rhombohedral InGa4NAs4 (#160), (11-20) surface plane, slab thickness = 7.8 Å
functional: r2SCAN+D3(BJ)
calculated E_g (direct): 1.198 eV

hexagonal YPt2Ge (#194), Ni_Pt defect, substitution level 1/16
functional: r²SCAN
electronic DOS in a window of about ±0.4 eV centered on the Fermi energy: 0.379 states/eV per atom

monoclinic FePtNi (#5)
functional: HSE
electronic DOS in a window of about ±0.2 eV centered on the Fermi energy: 0.291 states/eV per atom
spin polarization near E_F: -20.44 %
maximum local spin moment: 3.513 Bohr magnetons

trigonal Ta2TiSi2C5 (#156)
functional: TM
electronic DOS in a window of about ±0.4 eV centered on the Fermi energy: 0.334 states/eV per atom

tetragonal Zr4Zn3Al (#123), (110) surface plane, slab thickness = 4.3 Å
functional: HSE
electronic DOS in a window of about ±0.2 eV centered on the Fermi energy: 0.855 states/eV per atom

tetragonal Sc2NbSi2 (#127)
functional: SevenNet-l3i5 (machine-learned potential)
lowest optical-branch frequency at the BZ center (negative for an imaginary mode): 105.4 1/cm

tetragonal Sr2PtPd3Ga4 (#115), Pb_Ga defect (site 1 of 3), substitution level 1/16
functional: rev-vdW-DF2
electronic DOS in a window of about ±0.4 eV centered on the Fermi energy: 0.507 states/eV per atom

trigonal rubidium iron molybdate (#147)
functional: HSEsol
remark: not the ground state
magnetic moment per atom: 0.4 μ_B/atom

tetragonal ordered CaPt2Ga1.5Al0.5 (#115), neutral V_Pt defect (site 3 of 3), 30-atom supercell
functional: r²SCAN
electronic DOS in a window of about ±0.4 eV centered on the Fermi energy: 0.412 states/eV per atom

tetragonal V2Se (#129), nanosheet, 1 monolayer
functional: r2SCAN+D3(BJ)
work function: 4.1 eV

tetragonal ZrGaAl2 (#139), neutral Al_Zr defect, 36-atom supercell
functional: r2SCAN+SOC
electronic DOS in a window of about ±0.4 eV centered on the Fermi energy: 0.296 states/eV per atom

orthorhombic YSc2RhAl3Si2 (#38), neutral Al_Y defect, 36-atom supercell
functional: GGA-PBEsol
electronic DOS in a window of about ±0.4 eV centered on the Fermi energy: 0.347 states/eV per atom

hexagonal Nb2RuAl3 (#194), (10-10) surface plane, slab thickness = 4.5 Å
functional: r²SCAN
work function: 3.8 eV

Ru2RhCoAl4 (R3m), (11-20) surface, 6.2 Å film
functional: HSE
electronic DOS in a window of about ±0.2 eV centered on the Fermi energy: 0.342 states/eV per atom

Cu2Sb-type MnAlGe (P4/nmm), Co substituting for Al, 1 in 8
functional: PBEsol+SOC
electronic DOS in a window of about ±0.4 eV centered on the Fermi energy: 0.492 states/eV per atom
total spin magnetic moment of the cell: 18.05 Bohr magnetons
maximum local spin moment: 2.112 Bohr magnetons
maximum magnitude of the site-projected orbital moment: 0.093 Bohr magnetons

rhombohedral Co3AgCu3 (#160)
functional: GGA-PBEsol
magnetic moment per atom: 0.7 μ_B/atom

triclinic Bi4V2O11 (#2), Mo_V defect, substitution level 1/4
functional: r²SCAN
total spin magnetic moment of the cell: 1 Bohr magnetons

CuC4N2H4Cl2, Zn_Cu defect in a sheet, substitution level 1/4
functional: HSE
calculated largest gap near E_F: 3.120 eV
calculated gap between the highest occupied and lowest unoccupied levels: 3.120 eV

GeS (P21/m)
functional: r2SCAN+rVV10
unit cell dimension a: 4.351 Å
b-axis length: 3.640 Å
unit-cell edge length c: 5.623 Å
β (conventional cell): 111.2 °

hexagonal strontium nickelate (#194)
functional: HSE
V/N: 12 Å^3/atom

tetragonal ordered Ta0.75Nb0.25W (#107)
functional: PET-OMat-S (machine-learned potential)
Hill shear modulus: 73.61 GPa
Young's modulus (Voigt–Reuss–Hill average): 199.5 GPa
maximum zone-centre vibrational frequency of the computational cell: 217.7 1/cm
enthalpy of mixing ΔH_mix from the P4/nmm end members NbW and TaW: 0.370 meV per atom
Poisson's ratio (Voigt–Reuss–Hill average): 0.355
polycrystalline longitudinal elastic wave velocity v_l: 4.442 km s⁻¹

monoclinic ordered WSe0.5Te1.5 (#10)
functional: r2SCAN+rVV10
directionally averaged hole effective mass (harmonic mean): 1.396 m₀

trigonal ordered Hf0.6Zr0.4S1.8Se0.2 (#156), neutral V_S defect (site 5 of 9), 45-atom supercell
functional: rVV10
remark: doubtful: the moment doesn't fit the electron count, so bands are partly filled on this k-mesh
calculated gap between the highest occupied and lowest unoccupied levels: 0.000 eV

CaCo2P2, (100) surface slab, about 8 Å thick, orientation given in the ordered crystal's axes, with barium in place of the outermost calcium
functional: GGA-PBEsol
work function: 3.1 eV

Co4Ni3 (Immm), (100) surface, 4.9 Å film
functional: SevenNet-l3i5 (machine-learned potential)
E_surf: 2.7 J/m²

monoclinic CrRhPtPd (#6), neutral Pd_Pt defect, 32-atom supercell
functional: HSE
electronic DOS in a window of about ±0.4 eV centered on the Fermi energy: 0.534 states/eV per atom
total spin magnetic moment of the cell: 0.000 Bohr magnetons
maximum local spin moment: 3.230 Bohr magnetons

monoclinic ZrPS (#12), Te_S defect, substitution level 1/10
functional: r²SCAN
electronic DOS in a window of about ±0.4 eV centered on the Fermi energy: 0.183 states/eV per atom

CsAuH3 (I4/mmm), (100) surface, 6.2 Å film
functional: GGA-PBEsol
EA: 1.9 eV

La5ZrZn6Sn6 (P3), far pair
functional: r²SCAN
minimum Zr–Zr separation: 6.125 Å

orthorhombic MoCoNi2Si5 (#44), (010) surface plane, slab thickness = 7.6 Å
functional: LDA
work function: 4.6 eV

rhombohedral Pd3Ni4 (#160), (11-20) surface plane, slab thickness = 6.6 Å
functional: r²SCAN
electronic DOS in a window of about ±0.2 eV centered on the Fermi energy: 0.817 states/eV per atom
spin polarization near E_F: -62.70 %
maximum local spin moment: 1.242 Bohr magnetons

K5CoPoO2 (P4/mmm), Te substituting for Po, 1 in 4
functional: r2SCAN+rVV10
total spin magnetic moment of the cell: 8 Bohr magnetons
maximum local spin moment: 1.752 Bohr magnetons